compound, system, method, remark, thermochemical threshold at 0 K [eV]
gas-phase DEA channel ZrCl(OH) + e⁻ → ZrCl + OH⁻, -, B2GP-PLYP-D3(BJ)//ωB97X-D3(BJ), not checked against measurements; a ground state's spin is unsure, 4.05
SeCl3⁻ formation by electron attachment to gas-phase SeCl4 with loss of a neutral chlorine atom, -, PBE0-D3(BJ)//ωB97X-D3(BJ), not checked against measurements, -1.94
electron-impact ion-pair formation from gas-phase CH3CF2CH3 yielding CH3CF2⁺ and CH3⁻, "parent molecule: 2,2-difluoropropane", PBE0-D3(BJ)//ωB97X-D3(BJ), not checked against measurements, 11.74
gas-phase dissociative ionization e⁻ + InMe(NMe2) → In(NMe2) + CH3⁺ + 2 e⁻, -, ωB97M-V//ωB97X-D3(BJ), not checked against measurements, 10.56
the gas-phase dissociative ionization e⁻ + Zr(vinyl)(OMe)3 → Zr(OMe)3 + C2H3⁺ + 2 e⁻, -, ωB97M-V//ωB97X-D3(BJ), not checked against measurements, 11.89
GaH2 + H⁻ channel of DEA to gaseous GaH3, -, B2GP-PLYP-D3(BJ)//ωB97X-D3(BJ), not checked against measurements, 2.85
gas-phase reaction e + RhH2Cl → RhHCl + H⁺ + 2e, -, PBE0-D3(BJ)//ωB97X-D3(BJ), "not checked against measurements; a species has a lower, rearranged form", 16.25
gas-phase dissociative electron attachment e⁻ + nPr → C3H6 + H⁻, parent molecule: propyl radical, r²SCAN-D4//ωB97X-D3(BJ), not checked against measurements, 0.91
neutral loss of NH2 on electron ionization of gaseous Ga(NH2)2 (products: Ga(NH2)⁺ + NH2 + 2 e⁻), -, PBE0-D3(BJ)//ωB97X-D3(BJ), not checked against measurements, 10.08
the gas-phase dissociative ionization e⁻ + OCH3 → CH3 + O⁺ + 2 e⁻, parent molecule: methoxy radical, r²SCAN-D4//ωB97X-D3(BJ), not checked against measurements, 17.58
gas-phase ion-pair formation e⁻ + Pd(acac)2 → Pd(acac)⁺ + acac⁻ + e⁻, acac: acetylacetonato, PBE0-D3(BJ)//ωB97X-D3(BJ), not checked against measurements, 8.22
the gas-phase dissociative ionization e⁻ + InCl3(CO) → InCl3⁺ + CO + 2 e⁻, -, PBE0-D3(BJ)//ωB97X-D3(BJ), not checked against measurements, 11.18
gas-phase dissociative ionization e⁻ + GeCl3(StBu) → GeCl3⁺ + StBu + 2 e⁻, -, B2GP-PLYP-D3(BJ)//ωB97X-D3(BJ), not checked against measurements, 11.60
gas-phase dissociative electron attachment e⁻ + BMeCl → BCl + CH3⁻, -, B2GP-PLYP-D3(BJ)//ωB97X-D3(BJ), not checked against measurements, 2.87
GeI⁻ formation by electron attachment to gas-phase GeI2 with loss of a neutral iodine atom, -, ωB97M-V//ωB97X-D3(BJ), not checked against measurements, 1.10
gas-phase dissociative ionization e⁻ + MoCp(OMe)2 → MoCp(OMe)⁺ + OCH3 + 2 e⁻, -, ωB97M-V//ωB97X-D3(BJ), not checked against measurements, 9.27